Computed values

crystal & space group & case & method & remark & result \\
\hline
HfZrO4 & Pc & La on Zr's site next to W on Hf's site, polar orthorhombic phase, Hf and Zr in alternate (001) planes, charge -3, spin 1, about C1 symmetry & DD-PBE0 on HSE06 geometries & - & net spin on all the Hf atoms 0.07 electrons; net spin on all the La atoms 0.01 electrons; net spin on all the O atoms 0.45 electrons; net spin on all the W atoms 1.51 electrons; net spin on all the Zr atoms -0.03 electrons \\
H/Si(100)-(2×1) (1 H per dimer atom) + HF (3.4 nm⁻²) & - & recoil ejection of H from the surface, kick along the outward normal to the H atom, which has 1 H-Si bond to the surface and lies 1.92 Å below the highest atom, 1.18 nm² cell at 0 K & r2SCAN molecular dynamics & not checked against measurements & outward kinetic energy left to the H once it has escaped (estimated after a recoil of 3.707 eV) 0.10 eV; outward kinetic energy left to the H once it has escaped (estimated after a recoil of 5.207 eV) 1.64 eV \\
interstitial N at the Σ5 (310)[001] symmetric tilt grain boundary in bcc Mo & - & one N atom per 0.31 nm² of boundary, pulled along its normal at 0 K with the lateral lattice held, 52-site bicrystal 5.2 Å across at its narrowest with boundaries 13 Å apart, strain counted from the clean bicrystal's length, tension positive & r2SCAN meta-GGA & - & normal stress (at 12% strain) 24.4 GPa \\
reaction Ni(dmap)2* → Ni(CH3N(CH3)CHCH(CH3)O)(dmap)* + H* on Ni/Si-terminated NiSi(111) precovered with 7.8 Ni per nm² & - & 1.54 nm² cell, dmap: 1-dimethylamino-2-propoxide & RPBE//rev-vdW-DF2 & - & activation barrier from the adsorbed reactant 1.86 eV; energy of the transition state relative to the gas-phase reactant 0.93 eV \\
amorphous indium gallium zinc oxide with an atomic ratio of In:Ga:Zn = 2:3:1 & - & O atom (bonded to 1 In and 2 Ga; 3.59 Å from the defect) at interstitial H (charge +1; as a hydroxyl; nearest metals Ga at 2.5 Å, In at 2.6 Å, In at 2.8 Å, In at 2.8 Å and In at 3.1 Å) & LAK on r2SCAN geometries & such values missed their lab check; a learned potential made the glass & quadrupole coupling C_Q of ¹⁷O 3.51 MHz \\
SiO$_{2}$(0001) (α-quartz, 9.7 geminal silanols/nm²) & - & N atom (in C6H20AlN3; bonded to 2 C and Al) of reacted Al(NMe2)3 (turned into C6H20AlN3 (with H2 from the slab, on O)), coverage 0.70 per nm² & r2SCAN ΔSCF on r2SCAN+rVV10 geometries & its lab check passed, but had no case like this; other products may be lower & core-level N 1s binding energy (from the vacuum level of the adsorbate-free surface, calibrated to one measured line) 403.85 eV \\
EtSH adsorbed on fluorinated α-Al2O3(1-102), with 8.2 terminal F and 8.2 bridging F per nm² & - & coverage 0.82 per nm², intact & r2SCAN+rVV10 & the surface is metastable, as it has a lower form; a bond of the surface opens & shortest bond from adsorbate S to surface Al 2.43 Å; shortest hydrogen bond (S-H···F, from the adsorbate's H to the acceptor) 2.14 Å; largest change in S-C bond length on adsorption 0.031 Å \\
amorphous LaAlO3 & - & one Ar atom, at one cell's lowest site, centred 2.21 Å from the nearest atom of the undisturbed glass, closest contact Ar to O 2.76 Å & PBE0-D3(BJ) on r2SCAN+rVV10 geometries & not checked against measurements; a learned potential made the glass; bonds of the glass change & solution energy (from the free gas, negative if bound) 1.08 eV \\
ZrSiO4 & I41/amd & Al on Si's site next to N on O's site, charge +3, spin 1/2, about C1 symmetry, nucleus: Zr with 8 O at 2.02 to 2.44 Å, 3.31 Å from the atom with the most spin & DD-PBE0 on HSE06 geometries & the isotropic part is numerically unsure by about 3 MHz; the isotropic part lacks core polarization & isotropic ⁹¹Zr hyperfine coupling a -13.0 MHz \\
polar Pca2_1 Hf$_{0.5}$Zr$_{0.5}$O$_{2}$(001) slab between the Ti faces of two TiN(111) electrodes shorted together & - & 8 cation planes thick, ordered alloy, rock-salt TiN strained to fit the film, abrupt single-domain model, polarization counted from cubic fluorite, with 1/2 H added for each outermost cation at its top interface, polarized toward the top interface & RPBE on r2SCAN+rVV10 geometries & the same calculation in HSE06 missed its lab check & electron barrier (interface that the polarization points away from) 0.88 eV; electron barrier (interface that the polarization points toward) 1.33 eV; hole barrier (interface that the polarization points away from) 3.29 eV; hole barrier (interface that the polarization points toward) 2.84 eV \\
Si0.5Ge0.5(100), with OH on each dimer's Si and H on its Ge, on alternate sides of the row & - & recoil ejection of Si(OH) from the surface, kick along the outward normal to the group Si(OH) as a whole, which has 2 Si-Si and 1 Si-Ge bonds to the surface and whose Si lies 2.18 Å below the highest atom, 1.22 nm² cell at 0 K, one trajectory after a recoil of 8.413 eV & r2SCAN molecular dynamics & - & largest displacement in the slab (as the Si(OH) comes clear) 1.56 Å \\
gaseous Cr(CO)5(PH3)⁺ & - & doublet, cation of: pentacarbonyl(phosphine)chromium & ωB97X-D3(BJ) & - & shortest Cr-C distance (center to ligand) 1.968 Å; longest Cr-C distance (center to ligand) 1.991 Å; Cr-P distance 2.394 Å; smallest C-Cr-C angle 85 degrees; largest C-Cr-C angle 178 degrees; smallest C-Cr-P angle 89 degrees \\
OH adsorbed on AlN(10-10), with one OH on each top Al and one H on each top N & - & coverage 1.08 per nm², reacted: OH2 (with H from the surface, unbound) & RPBE-D3//r2SCAN+rVV10 & not checked against measurements; the surface is metastable, as it has a lower form; other products may be lower & reactive adsorption energy from the gas (negative if exothermic) -0.95 eV \\
hydroxylated hexagonal La2O3(0001), with 10.0 OH per nm² & - & O atom (in AlClHO; bonded to H and Al; accepting an H bond from O) of the adsorbed product of the step O-AlMeCl* + H2O → O-AlCl(OH)* + CH4 (earlier: AlMe2Cl monomer binds at O-H and loses Me as CH4), coverage 0.83 per nm² & HSE06 ΔSCF on r2SCAN+rVV10 geometries & its lab check passed, but had no case like this; one of several forms of this termination; the surface is metastable, as it has a lower form; the substrate's O line converged slowly; the product may have lower forms; a little less sure, as it converged slowly & core-level O 1s binding-energy shift (relative to the substrate's own line) 3.56 eV \\
zircon-type hafnium orthosilicate & - & F–P complex (F$_\text{O}$–P$_\text{Si}$), charge -4, C1 symmetry, local vibrational mode: the 2nd highest of 3, mostly of atoms other than the defect's P and F, in a phonon gap & r2SCAN meta-GGA & its lab check passed, but had no case like this; may lie within the host's longitudinal optical band & harmonic wavenumber 707 cm-1 \\
BaF2 & Fm-3m & fluorite-type structure, in shear on (001) along [110], other stresses relaxed & r2SCAN meta-GGA & past the first instability in r2SCAN & volume change (at 24.5% shear strain) 0.1 %; volume change (at 28% shear strain) 0.2 %; volume change (at 31.5% shear strain) 0.1 % \\
silicon adatom on a single layer of InSe in vacuum, with no substrate & - & - & HSE06 hybrid DFT & a further charge may be stable & most stable charge with Fermi level in mid gap 1 e; highest stable charge 2 e; lowest stable charge -1 e \\
gas-phase ligand-exchange reaction SiH$_{2}$I$_{2}$ + SiCl$_{4}$ → SiHClI$_{2}$ + SiHCl$_{3}$ & - & - & CCSD(T)//ωB97X-D3(BJ) & not checked against measurements & reaction enthalpy at 298 K -1.6 kJ/mol \\
wurtzite GaN & P63mc & As on N's site next to interstitial N, net spin 1 μB at charge +2 and 0 μB at charge +1 & HISS & it has rearranged away from the named sites; one charge is never the lowest (negative U); the pair isn't bound at some charges & mass-weighted displacement ΔQ between the charge states (+2/+1) 1.95 amu^½ Å; largest displacement of an atom between the charge states (+2/+1) 0.13 Å \\
reaction Co(EtCp)2* → Co(cyclo[C(CHCH3)CHCHCHCH])(EtCp)* + H* on Si-terminated CoSi2(111) precovered with 8.1 H per nm² & - & 1.49 nm² cell & rev-vdW-DF2 & this method missed its lab check on clean surfaces' barriers; the layer has a lower arrangement that the search missed & activation barrier from the adsorbed reactant 1.26 eV \\
a-In-Ga-O (cation ratio In:Ga = 1:1) & - & O atom (bonded to 3 In and 1 Ga; 3.20 Å from the defect) at an O vacancy holding one H (charge -1; as H on metal; the missing O was bonded to 2 In and 1 Ga; nearest metals Ga at 1.9 Å, In at 2.3 Å, In at 2.5 Å, In at 3.6 Å and Ga at 3.7 Å) & LAK on r2SCAN geometries & such values missed their lab check; a learned potential made the glass; it may ionize in a larger cell; metals trap two of the electrons, and in HSE06 such forms are almost never as stable as charge +1 & quadrupole coupling C_Q of ¹⁷O 1.21 MHz \\
non-crystalline InGaZnO$_{4}$ & - & Ga atom (bonded to 4 O; 3.11 Å from the defect) at interstitial H (charge -1; as H on metal; nearest metals In at 1.8 Å, In at 2.2 Å, Zn at 2.4 Å, Ga at 3.1 Å and Ga at 3.3 Å) & r2SCAN meta-GGA & such values missed their lab check; a learned potential made the glass; usually not the lowest form at this charge; includes a lasting rearrangement of the glass & quadrupole coupling C_Q of ⁷¹Ga -18.0 MHz; field-gradient asymmetry η 0.76 \\
first intermediate in the aqueous cleavage of the Si-Si bond of Si(OH)3-Si(SiH3)2GeH3 (a cluster model of SiGe) by HF2⁻ & - & 3 further explicit waters, etchant at 1 mol/L, associative path; at this point: adduct & B3LYP-D4/C-PCM & - & Si-Si distance (bond to the leaving group) 2.359 Å; Si-F distance (new bond) 1.767 Å; angle between the new bond and the bond to the leaving group 88 degrees \\
bare Pt(111) & - & reaction ZnEt* → Zn* + Et* (further dissociation; following ZnEt2 → ZnEt* + Et*; the grafted Zn is bonded to three Pt of the surface), 1.07 nm² cell & r2SCAN+rVV10 & its electronic state is in doubt & Bader charge of the reacting Pt atom at the transition state -0.04 e; Bader charge of the reacting Zn atom at the transition state 0.71 e; Bader charge of the reacting C atom at the transition state -0.29 e \\